Calculated properties

When an O atom (bonded to 3 In and 1 Zn; 3.19 Å from the defect) at interstitial H (charge -1; as a hydroxyl; nearest metals Zn at 2.1 Å, Zn at 2.4 Å, In at 2.7 Å, In at 2.8 Å and In at 2.9 Å) in amorphous In-Zn oxide (In:Zn = 2:1) is calculated with r2SCAN meta-GGA (remark: such values missed their lab check; a learned potential made the glass; it may ionize in a larger cell; metals trap two of the electrons, and in HSE06 such forms are almost never as stable as charge +1), the ¹⁷O quadrupolar coupling constant C_Q is -2.42 MHz and the quadrupole asymmetry parameter η is 0.36.

When an O atom (bonded to 3 In and 1 Ga; 3.24 Å from the defect) at interstitial H (charge +1; as a hydroxyl; nearest metals In at 2.3 Å, In at 2.5 Å, In at 2.8 Å, In at 2.8 Å and In at 2.8 Å) in amorphous In-Ga-O with In:Ga = 2:1 is calculated with HSE06 on r²SCAN geometries (remark: such values missed their lab check; a learned potential made the glass), the ¹⁷O quadrupolar coupling constant C_Q is -2.49 MHz.

When an O atom (bonded to 3 In and 1 Zn; 1.84 Å from the defect) at interstitial H (charge -1; as a hydroxyl; nearest metals Zn at 2.5 Å, Zn at 2.7 Å, In at 2.8 Å, In at 2.8 Å and In at 3.0 Å) in amorphous In-Zn-O with In:Zn = 1:1 is calculated with HSE06 on r²SCAN geometries (remark: such values missed their lab check; a learned potential made the glass; it may ionize in a larger cell; metals trap two of the electrons, and in HSE06 such forms are almost never as stable as charge +1), the ¹⁷O quadrupolar coupling constant C_Q is -2.06 MHz.

We ran HSE06 on r²SCAN geometries on an O atom (bonded to 2 In and 1 Ga; 2.71 Å from the defect) at an O vacancy with one H 3.6 Å away (charge -1; as H on metal; the missing O was bonded to 2 In and 1 Zn; the metals nearest to the vacant site are Zn at 1.4 Å, Ga at 1.5 Å, In at 2.4 Å, Zn at 2.9 Å and Zn at 3.5 Å) in amorphous InGaZnO4 (cooled at 3 K/ps) (remark: such values missed their lab check; a learned potential made the glass; metals trap two of the electrons, and in HSE06 such forms are almost never as stable as charge +1) and found that its ¹⁷O quadrupolar coupling constant C_Q is 6.11 MHz.

We ran r2SCAN meta-GGA on an O atom (bonded to 1 In and 2 Ga; 2.88 Å from the defect) at interstitial H (charge -1; as H on metal; nearest metals Ga at 1.8 Å, In at 2.1 Å, In at 2.4 Å, In at 3.3 Å and Ga at 3.5 Å) in amorphous In-Ga-O with In:Ga = 1:2 (remark: such values missed their lab check; a learned potential made the glass; usually not the lowest form at this charge; includes a lasting rearrangement of the glass) and found that its ¹⁷O quadrupolar coupling constant C_Q is 3.67 MHz and its quadrupole asymmetry parameter η is 0.89.

We ran r²SCAN with semicore states on an O atom (bonded to 1 Ga and 2 Zn at 1.82 to 1.95 Å) (the 2nd highest in coupling of 3 such) in amorphous Ga-Zn-O with Ga:Zn = 1:1 (defect-free, quenched sample 5) (remark: such values missed their lab check; a learned potential made the glass) and found that its ¹⁷O quadrupolar coupling constant C_Q is 4.47 MHz.

When an O atom (bonded to 1 In and 2 Zn at 1.89 to 2.07 Å) in amorphous In-Zn-O with In:Zn = 1:5 (defect-free, quenched sample 4) is calculated with LAK on r²SCAN geometries (remark: such values missed their lab check; a learned potential made the glass; the sign means little, as η is near 1), the ¹⁷O quadrupolar coupling constant C_Q is 3.08 MHz.

When an O atom (bonded to 2 In and 1 Ga; 2.64 Å from the defect) at interstitial H (charge -1; as H on metal; nearest metals In at 2.0 Å, In at 2.0 Å, Ga at 2.6 Å, Zn at 3.2 Å and In at 3.3 Å) in amorphous In-Ga-Zn-O (In:Ga:Zn = 2:3:1) is calculated with HSE06 on r²SCAN geometries (remark: such values missed their lab check; a learned potential made the glass; usually not the lowest form at this charge), the ¹⁷O quadrupolar coupling constant C_Q is 4.91 MHz.

We ran LAK on r²SCAN geometries on an O atom (bonded to 1 In, 1 Ga and 2 Zn at 1.82 to 2.26 Å) in amorphous In-Ga-Zn-O (In:Ga:Zn = 1:1:2) (defect-free, quenched sample 8) (remark: such values missed their lab check; a learned potential made the glass) and found that its ¹⁷O quadrupolar coupling constant C_Q is 4.42 MHz.

We ran LAK on r²SCAN geometries on an O atom (bonded to 1 Ga and 3 Zn; 2.74 Å from the defect) at an O vacancy (charge 0; the missing O was bonded to 1 Ga and 3 Zn; nearest metals Ga at 1.4 Å, Zn at 1.7 Å, Zn at 1.8 Å, Zn at 2.5 Å and Zn at 3.5 Å) in amorphous In-Ga-Zn oxide (In:Ga:Zn = 1:3:6) (remark: such values missed their lab check; a learned potential made the glass) and found that its ¹⁷O quadrupolar coupling constant C_Q is -2.88 MHz.

We ran HSE06 on r²SCAN geometries on an O atom (neighbours Ga at 1.82 Å (which has 4 O), Ga at 1.86 Å (4 O), Ga at 1.95 Å (6 O); 3.97 Å from the defect) at interstitial H (charge -1; as H on metal; nearest metals Ga at 1.5 Å, Ga at 2.5 Å, Ga at 2.8 Å, Ga at 3.2 Å and Ga at 3.4 Å) in amorphous Ga2O3 (remark: such values missed their lab check; a learned potential made the glass; usually not the lowest form at this charge) and found that its ¹⁷O quadrupolar coupling constant C_Q is 5.85 MHz and its quadrupole asymmetry parameter η is 0.40.

We ran LAK on r²SCAN geometries on an O atom (bonded to 2 In and 1 Ga; 3.30 Å from the defect) at an O vacancy (charge 0; the missing O was bonded to 2 In and 1 Ga; nearest metals In at 1.7 Å, In at 1.9 Å, Ga at 2.6 Å, Ga at 3.1 Å and Ga at 3.4 Å) in amorphous In-Ga-Zn-O (In:Ga:Zn = 3:2:1) (remark: such values missed their lab check; a learned potential made the glass) and found that its ¹⁷O quadrupolar coupling constant C_Q is 4.19 MHz.

When an O atom (neighbours In at 2.14 Å (which has 5 O), In at 2.18 Å (6 O), In at 2.18 Å (6 O), In at 2.37 Å (6 O); 3.35 Å from the defect) at an O vacancy (charge +2; the missing O was bonded to 2 In and 1 Zn; nearest metals Zn at 2.1 Å, In at 2.5 Å, In at 2.5 Å, Zn at 2.6 Å and In at 3.4 Å) in amorphous In-Zn-O with In:Zn = 5:1 is calculated with HSE06 on r²SCAN geometries (remark: such values missed their lab check; a learned potential made the glass), the ¹⁷O quadrupolar coupling constant C_Q is -1.63 MHz and the quadrupole asymmetry parameter η is 0.24.

We ran HSE06 on r²SCAN geometries on an O atom (bonded to 2 In, 1 Ga and 1 Zn; to 2 In and 1 Ga without the defect; 3.29 Å from the defect) at interstitial H (charge -1; as a hydroxyl; nearest metals Ga at 2.3 Å, Ga at 2.4 Å, In at 2.5 Å, Ga at 2.6 Å and In at 2.9 Å) in amorphous In-Ga-Zn-O (In:Ga:Zn = 1:2:1) (remark: such values missed their lab check; a learned potential made the glass; metals trap two of the electrons, and in HSE06 such forms are almost never as stable as charge +1; includes a lasting rearrangement of the glass) and found that its ¹⁷O quadrupolar coupling constant C_Q is -3.38 MHz.

We ran LAK on r²SCAN geometries on an O atom (bonded to 1 In and 2 Ga; to 2 Ga without the defect; 3.52 Å from the defect) at an O vacancy (charge 0; the missing O was bonded to 1 In and 2 Ga; nearest metals Ga at 1.4 Å, In at 2.0 Å, Ga at 2.7 Å, Ga at 2.9 Å and Ga at 3.3 Å) in amorphous In-Ga oxide (In:Ga = 1:5) (remark: such values missed their lab check; a learned potential made the glass) and found that its ¹⁷O quadrupolar coupling constant C_Q is 5.07 MHz.

We ran r2SCAN meta-GGA on an O atom (bonded to 4 Zn; 1.87 Å from the defect) at an O vacancy (charge +2; the missing O was bonded to 4 Zn; nearest metals Zn at 1.5 Å, Zn at 1.9 Å, Zn at 2.8 Å, Zn at 2.9 Å and Zn at 3.0 Å) in amorphous In-Zn-O with In:Zn = 1:3 (remark: such values missed their lab check; a learned potential made the glass; includes a lasting rearrangement of the glass) and found that its ¹⁷O quadrupolar coupling constant C_Q is -2.37 MHz and its quadrupole asymmetry parameter η is 0.18.

When an O atom (bonded to 1 Ga and 3 Zn; 3.45 Å from the defect) at an O vacancy holding one H (charge -1; as H on metal; the missing O was bonded to 4 Zn; nearest metals Zn at 1.6 Å, Zn at 1.8 Å, Zn at 2.1 Å, Zn at 2.3 Å and Zn at 3.1 Å) in amorphous Ga-Zn oxide (Ga:Zn = 1:5) is calculated with r2SCAN meta-GGA (remark: such values missed their lab check; a learned potential made the glass; it may ionize in a larger cell; metals trap two of the electrons, and in HSE06 such forms are almost never as stable as charge +1), the ¹⁷O quadrupolar coupling constant C_Q is 3.40 MHz and the quadrupole asymmetry parameter η is 0.55.

When an O atom (bonded to 3 Ga; 3.76 Å from the defect) at interstitial H (charge +1; as a hydroxyl; nearest metals Ga at 2.5 Å, Ga at 2.6 Å, Ga at 3.1 Å, Ga at 3.4 Å and Ga at 3.5 Å) in amorphous Ga-Zn-O with Ga:Zn = 5:1 is calculated with r2SCAN meta-GGA (remark: such values missed their lab check; a learned potential made the glass), the ¹⁷O quadrupolar coupling constant C_Q is 5.61 MHz and the quadrupole asymmetry parameter η is 0.83.

We ran LAK on r²SCAN geometries on an O atom (bonded to 2 In and 2 Zn; 2.71 Å from the defect) at an O vacancy holding two H (charge 0; as two H on metals; the missing O was bonded to 1 In and 3 Zn; nearest metals Zn at 1.9 Å, Zn at 2.0 Å, In at 2.1 Å, Zn at 2.7 Å and Zn at 2.9 Å) in amorphous In-Zn-O with In:Zn = 1:2 (remark: such values missed their lab check; a learned potential made the glass) and found that its ¹⁷O quadrupolar coupling constant C_Q is -2.94 MHz.

We ran HSE06 on r²SCAN geometries on an O atom (bonded to 2 In and 3 Zn; 2.72 Å from the defect) at an O vacancy holding two H (charge +2; as one H on metal and a hydroxyl; the missing O was bonded to 1 In and 2 Zn; nearest metals Zn at 1.9 Å, Zn at 2.0 Å, In at 2.2 Å, Zn at 2.7 Å and Zn at 3.1 Å) in amorphous In-Ga-Zn oxide (In:Ga:Zn = 5:1:6) (remark: such values missed their lab check; a learned potential made the glass) and found that its ¹⁷O quadrupolar coupling constant C_Q is 2.25 MHz.

We ran LAK on r²SCAN geometries on an O atom (bonded to 2 Ga and 1 Zn; 3.74 Å from the defect) at an O vacancy with one H 3.7 Å away (charge +1; as H on metal; the missing O was bonded to 3 In and 2 Zn; the metals nearest to the vacant site are Zn at 2.2 Å, In at 2.2 Å, In at 2.3 Å, In at 2.5 Å and Zn at 2.5 Å) in amorphous In-Ga-Zn oxide (In:Ga:Zn = 2:1:3) (remark: such values missed their lab check; a learned potential made the glass) and found that its ¹⁷O quadrupolar coupling constant C_Q is 5.00 MHz.

When an O atom (bonded to 3 Ga; 3.11 Å from the defect) at an O vacancy (charge +2; the missing O was bonded to 2 Ga and 1 Zn; nearest metals Zn at 1.9 Å, Ga at 1.9 Å, Ga at 3.0 Å, Zn at 3.3 Å and Ga at 3.5 Å) in amorphous Ga-Zn-O with Ga:Zn = 2:1 is calculated with LAK on r²SCAN geometries (remark: such values missed their lab check; a learned potential made the glass), the ¹⁷O quadrupolar coupling constant C_Q is 4.24 MHz.

When an O atom (bonded to 4 In at 2.11 to 2.23 Å) in amorphous In2O3 (defect-free, quenched sample 6) is calculated with LAK on r²SCAN geometries (remark: such values missed their lab check; a learned potential made the glass), the ¹⁷O quadrupolar coupling constant C_Q is 2.28 MHz.

When an O atom (bonded to 1 Ga and 3 Zn; 3.42 Å from the defect) at an O vacancy with one H 4.0 Å away (charge -1; as H on metal; the missing O was bonded to 1 Ga and 2 Zn; the metals nearest to the vacant site are Zn at 1.4 Å, Zn at 1.7 Å, Ga at 2.1 Å, Ga at 3.1 Å and Zn at 3.2 Å) in amorphous Ga-Zn-O with Ga:Zn = 1:2 is calculated with LAK on r²SCAN geometries (remark: such values missed their lab check; a learned potential made the glass; metals trap two of the electrons, and in HSE06 such forms are almost never as stable as charge +1), the ¹⁷O quadrupolar coupling constant C_Q is -3.62 MHz.